1. CdGe2P4Zn (space group I-4), electrons: HSE06 with spin–orbit coupling maximum PF/τ at 300 K with a Seebeck coefficient of at least 100 μV/K in magnitude 6.1 ×10¹⁰ W/(m K² s), maximum PF/τ at 600 K with a Seebeck coefficient of at least 100 μV/K in magnitude 53 ×10¹⁰ W/(m K² s)
2. BaSiTeO6 (space group P312): DFT (r2SCAN) average phonon frequency of the Ba atoms 98 cm⁻¹, average phonon frequency of the Si atoms 484 cm⁻¹, average phonon frequency of the Te atoms 264 cm⁻¹, average phonon frequency of the O atoms 496 cm⁻¹
3. OSeSrZn (space group P63mc): DFT (r2SCAN) (remark: signs depend on the cell's orientation) nonlinear optical coefficient d33 -5.35 pm/V, nonlinear optical coefficient d31 -0.84 pm/V
4. Al2InN3 (space group Cmc21): DFT (r2SCAN) largest component of the Pockels tensor 2.13 pm/V, (n³r)_max 25.2 pm/V, maximum n³r/ε with ε along the applied field 2.28 pm/V
5. Ca2OTe (space group P4/nmm), electrons: HSE06 with spin–orbit coupling Seebeck coefficient at 600 K and a carrier concentration of 1e+18 cm⁻³ -475 uV/K, Seebeck coefficient at 600 K and a carrier concentration of 1e+19 cm⁻³ -280 uV/K, Seebeck coefficient at 600 K and a carrier concentration of 1e+20 cm⁻³ -112 uV/K
6. AgCuLa2O2S2 (space group P-4m2), holes: r²SCAN with spin–orbit coupling Seebeck coefficient at 300 K and a carrier concentration of 1e+18 cm⁻³ 588 uV/K, Seebeck coefficient at 300 K and a carrier concentration of 1e+19 cm⁻³ 391 uV/K, Seebeck coefficient at 300 K and a carrier concentration of 1e+20 cm⁻³ 202 uV/K, Seebeck coefficient at 300 K and a carrier concentration of 1e+21 cm⁻³ 66 uV/K
7. HoTaO4 (space group P2/c): DFT (r2SCAN) rms displacement of O along the a axis at 298 K 0.074 Å, root mean square displacement (RMSD) of O along the crystallographic b axis at 298 K 0.076 Å, rms displacement of O along c at 298 K 0.076 Å
8. F2ORu (space group Immm): r²SCAN+rVV10 and HSE06 high-frequency dielectric constant 13.4, phonon contribution to the static permittivity 12.1, refractive index (RI) 3.66, n_max − n_min 4.229, sub-bandgap reflectance 0.326, αe 9.16 Å³ per formula unit